Crystal & Space group & System & Method & Remark & Result \\
\hline
CoNiZn$_{2}$ & P4/mmm, tetragonal & - & PBEsol & - & speed of sound (longitudinal, polycrystalline) 5.160 km/s; transverse sound velocity v$_{t}$ of the polycrystalline aggregate 2.476 km/s; Debye temperature from elastic wave velocities 367.3 K \\
CsNa$_{2}$BiBr$_{6}$ & R3, rhombohedral & +2.4% biaxial strain parallel to (0001), zero out-of-plane strain & r2SCAN & - & theoretical VBM–CBM gap 3.9 eV \\
HfTiMoPt & P4mm, tetragonal & - & optB88-vdW & - & V/N 17 A^3/atom \\
MnCo2Sn & Fm-3m & +3.38% shear strain between [110] and [001] & PET-OMat-S (machine-learned potential) & - & frequency of the lowest Γ-point optical mode (negative values denote imaginary frequencies) 195.7 cm^-1 \\
SiC$_{3}$ & P31m, trigonal & - & PBEsol & - & incompressibility 294 GPa \\
AlNb$_{2}$C$_{2}$ & Immm, orthorhombic & - & HSE06 & without LO-TO splitting & highest phonon wavenumber at q = 0 (without LO–TO splitting) 645 cm^-1 \\
TiCr$_{5}$ & C2/m, monoclinic & (010) in-plane biaxial strain of -0.8% & r2SCAN & without LO-TO splitting & highest phonon wavenumber at q = 0 (without LO–TO splitting) 370 cm^-1 \\
InGa$_{4}$N$_{3}$As$_{2}$ & R3m, rhombohedral & - & PBEsol & without LO-TO splitting & highest phonon wavenumber at q = 0 (without LO–TO splitting) 610 cm^-1 \\
Al$_{4}$As$_{3}$Sb & R3m, rhombohedral & - & LDA & - & V/N 24 A^3/atom \\
TiAu$_{4}$ & I4/m, tetragonal & +2.4% biaxial strain parallel to (110), zero out-of-plane strain & PET-OMAD-S (machine-learned potential) & without LO-TO splitting & highest phonon wavenumber at q = 0 (without LO–TO splitting) 177 cm^-1 \\
ZrSn$_{2}$S$_{5}$Se & P3m1, trigonal & - & MACE-MPA-0+D3(BJ) (machine-learned potential) & - & V/N 22 A^3/atom \\
Sc2Zn & I4/mmm & - & TPSS & - & V/N 21 A^3/atom \\